DFT results

RPBE + transition-state theory with a kT/h prefactor run on Si dangling bond back-bonded to two C and one O near the SiO2/3C-SiC(001) interface, 0.8 Å into the 3C-SiC from interface 2, total charge 0, reaction: Si• + H2 → Si-H + H (remark: one path at one site in one model; the same calculation in HSE06 missed its lab check) finished: log10(k_forward [s⁻¹]), ZPE included, at 125 °C = -6.0, log10(k_forward [s⁻¹]), ZPE included, at 400 °C = 1.9
r²SCAN-D4//ωB97X-D3(BJ) run on bimolecular gas-phase exchange AlH2(CH3) + BH3 → AlH3 + BH2CH3 (remark: not checked against measurements) finished: H(products) − H(reactants) at 298 K = -12.6 kJ/mol
HSE06 on r²SCAN geometries run on an extra Ti atom in silicon-rich hydrogenated amorphous silicon nitride (SiN:H) with 13% H, charge +3, Fermi level at mid-gap, mean over cells' lowest sites (remark: not checked against measurements; the glass is a bond-switching model; the guest binds to a flaw of the glass in some cells) finished: E_sol (ref. free Ti atom) = -1.01 eV
RPBE//rev-vdW-DF2 run on reaction Ru(C2H5)Cp(CO)2* + O* → Ru(CH3CH)Cp(CO)2* + OH* on Ru(10-15) precovered with 5.9 O per nm², 1.69 nm² cell (remark: the layer rearranges into a higher form than its reference, and a lower one may exist; the search may have missed a lower arrangement of the layer) finished: ΔE‡ from the separately adsorbed reactants = 1.56 eV
r²SCAN+rVV10 run on Ge(111) with a monolayer of H (one on each outermost Ge atom), etch step (*Ge)SiH3 + HF(g) + H2O(g) → *GeH + H2O(g) + SiH3F(g) (HF breaking the last Si-Ge back bond, with H2O as the proton's relay), 1.25 nm² cell (remark: this method missed its lab check on barriers) finished: activation barrier relative to the adsorbed reactants = 0.97 eV, barrier height relative to the separated reactants = 0.24 eV, reverse barrier height measured from the adsorbed product state = 1.49 eV
r²SCAN+rVV10 run on non-crystalline HfOF2, reaction Hf* + 4 F* + HNMe2(g) → Hf vacancy + HfF3(NMe2)(g) + HF(g) at a top Hf atom (originally bonded to 6 F), 1.39 nm² cell (remark: this method missed its lab check on which materials etch; one site of one small amorphous model) finished: overall reaction energy per removed atom = 4.05 eV
PBEsol run on rock salt AlN with As on 2.08% of the anion sites, stress-free, Al48N47As cell (remark: not checked against measurements) finished: a-axis lattice parameter = 4.078 Å
r²SCAN + T-matrix and Boltzmann transport run on sapphire (aluminium oxide), Hf-on-Al substitution, charge -1, no free-carrier scattering, 1e20 defects/cm³ (remark: this method missed its lab check on dopants that give free carriers; the defect's scattering is probably a little low) finished: average inverse phonon lifetime due to defects at 2 THz = 6.8 ns⁻¹, average inverse phonon lifetime due to defects at 3 THz = 160 ns⁻¹, average inverse phonon lifetime due to defects at 4 THz = 510 ns⁻¹, average inverse phonon lifetime due to defects at 6 THz = 180 ns⁻¹, average inverse phonon lifetime due to defects at 8 THz = 200 ns⁻¹, average inverse phonon lifetime due to defects at 12 THz = 210 ns⁻¹
HSE06 ΔSCF run on amorphous HfO2/amorphous InGa3Zn2O8 heterostructure, Ga atom (bonded to 2 O at 1.83 to 1.85 Å and 2 N at 1.87 to 1.99 Å; bonded to the added N; 1.0 Å into the amorphous InGa3Zn2O8 from the interface) at an O vacancy with 2 N in place of 2 O beside it (charge 0; 0.2 Å into the amorphous InGa3Zn2O8 from the interface) in a stack (remark: atoms' shifts narrowly missed their lab check; one small model of the interface; includes a wider rearrangement of the stack; atoms move off their sites) finished: Ga 2p CLS vs. mean BE inside defect-free a-InGa3Zn2O8 = -1.19 eV
HSE06 run on Si3N4 on the polar faces of Al0.25Ga0.75N, N atom (bonded to 3 Si at 1.65 to 1.71 Å; 4.6 Å from the defect's centre; 3.7 Å into the amorphous Si3N4 from the interface at the N face (000-1) of Al0.25Ga0.75N) at an N vacancy (charge -1; 0.8 Å into the Al0.25Ga0.75N from the interface at the N face (000-1) of Al0.25Ga0.75N) in a stack (remark: one small model of the interface) finished: net charge on N from ground-state IAO population analysis = -1.16 e
RPBE on rescaled rev-vdW-DF2 geometries run on Al substituting for one N atom in the outermost layer of the TiN(100) surface, Al relaxes off the site (remark: the same calculation in rev-vdW-DF2 missed its lab check on pure metals) finished: E_sub(Al_N), references solid Al and gaseous NH3 − 3/2 H2 = 2.32 eV
r2SCAN run on h-boron nitride, B-Si pair (B_{N}–Si_{B}), at the measured lattice, charge -1, atom: N with 2 B at 1.42 to 1.44 Å and 1 Si at 1.69 Å, 1.7 Å from the defect finished: ground-state Bader charge of N = -2.27 e, Δq_Bader(N) relative to the pristine bulk = -0.05 e
r²SCAN+rVV10 run on β-phase Si3N4 (0001) surface with areal densities of 6.0 NH2/nm² and 6.0 NH/nm², band of the antisymmetric C-H stretch of CH3 bonded to C (4 modes per cell) at the reacting site before the step N-Hf(NH2)(NEtMe)2* + NH3 → N-Hf(NH2)2(NEtMe)* + HNEtMe (earlier: Hf(NEtMe)4 binds at N-H and loses NEtMe as HNEtMe, then NH3 replaces the grafted group's NEtMe with NH2, releasing HNEtMe), 1.5 nm² cell (remark: not checked against measurements) finished: surface-normal component of the infrared intensity per cell = 30 km/mol
HSE06 run on zincblende gallium(III) antimonide, Bi-on-Ga substitution (remark: an unsure finite-size correction; spin-orbit coupling matters here, and is left out) finished: (+1/0) charge transition level above the VBM = 0.50 eV, (+1/0) charge transition level below the CBM = 0.38 eV
PBEsol ΔSCF on r²SCAN+rVV10 geometries run on Ir(111), with a quarter layer of O in fcc hollows (2×2), C atom (bonded to 3 H and Al) of intact adsorbed AlMeCl2, coverage 0.98 per nm² (remark: its lab check passed, but had no case like this; at best metastable, as a reacted form is lower) finished: C 1s binding energy (referenced to the Fermi level, calibrated to one measured line) = 282.87 eV
r²SCAN+rVV10//rev-vdW-DF2 run on the reaction chd* → cyclo[CH2CHCHCHCHCH]* + H* on Mo(110) precovered with 10.7 F per nm², 1.12 nm² cell, chd: 1,3-cyclohexadiene (remark: the same calculation in rev-vdW-DF2 missed its lab check on clean surfaces' barriers; the layer has a lower arrangement that the search missed; the layer rearranges into a higher form than its reference, and a lower one may exist; any barrier to entering the layer is left out) finished: saddle-point energy with respect to the gaseous reactant = -2.32 eV
r²SCAN+rVV10 run on a single Cu adatom on Ag(100) (remark: this method missed its lab check on barriers) finished: hopping barrier along the easiest diffusion direction = 0.720 eV, exchange diffusion barrier with a surface atom = 0.508 eV
HSE06 run on normal spinel magnesium aluminum oxide, Ar interstitial, with the pure elements as reservoirs (remark: a lower state may be missing; not checked against measurements) finished: formation energy in the +2 charge state with the Fermi level at the valence band maximum = 3.69 eV, formation energy in the +1 charge state with the Fermi level at the valence band maximum = 6.37 eV
r2SCAN run on HfZrO4 (hafnium zirconate) (space group Pc, monoclinic), C-Sc pair (C_{O}–Sc_{Hf}), an ordered alloy, in its lowest form at each charge (remark: the spin is unsure; its two charges lie on unlike sites or axes; not checked against measurements) finished: (+1/-1) charge transition level above the VBM = 2.42 eV, pressure coefficient of ε(+1/-1) − EV = 11 meV/GPa, pressure coefficient of EC − ε(+1/-1) = 2 meV/GPa
detailed balance with unit sticking on rev-vdW-DF2 run on CH3CH(CH3)OH on Si/Ti-terminated Ti5Si3(0001) (remark: this method missed its lab check on binding energies; the program warned about an electronic state) finished: log10(kd/s⁻¹) for desorption at 200 °C = 4.4, log10(kd/s⁻¹) for desorption at 300 °C = 6.4, log10(kd/s⁻¹) for desorption at 400 °C = 7.8
r²SCAN+rVV10 run on bare Co(0001), Pt atom (bonded to 7 C) of intact adsorbed Pt(MeCp)Me3, coverage 1.19 per nm² (remark: at best metastable, as a reacted form is lower) finished: minimum Pt–C bond length = 2.04 Å, maximum Pt–C bond length = 2.40 Å, height relative to the topmost heavy atom of the surface before adsorption = 4.4 Å
ωB97M-V/SMD//B3LYP-D4 with 12 explicit outer waters run on aqueous ligand exchange reaction [Ge(OH)6]²⁻ + C6H5NO2 → [Ge(C6H4NO2)(OH)5]²⁻ + H2O, ligand, in any protonation state: picolinate (remark: not checked against measurements, and ωB97M-V/SMD's mean absolute error on binding constants is 2.5 log units) finished: common logarithm of the reaction equilibrium constant at 25 °C = 1.9, standard free energy of reaction (ΔG°_r, 25 °C) = -10.8 kJ/mol
ωB97M-V/SMD//B3LYP-D4 run on second intermediate in the aqueous cleavage of the Ge-Ge bond of Ge(GeH3)(OH)2-GeH3 (a cluster model of germanium) by F⁻, 6 further explicit waters, etchant at 1 mol/L, associative path; at this point: with the bond broken and a new group on the center finished: partial charge on the central Ge from IAO population analysis = 1.37 e, IAO charge on the leaving Ge = -0.39 e, Ge-F WBO (newly formed bond) = 0.59
r²SCAN-D4/SMD//B3LYP-D4 with no outer waters run on aqueous conversion of [ScCl2(OH)(H2O)3] (distorted octahedral, singlet) to [ScCl2(OH)(H2O)4] (pentagonal bipyramidal, singlet), balanced by liquid water (remark: not checked against measurements) finished: Gibbs energy change under standard-state conditions at 25 °C = 27.0 kJ/mol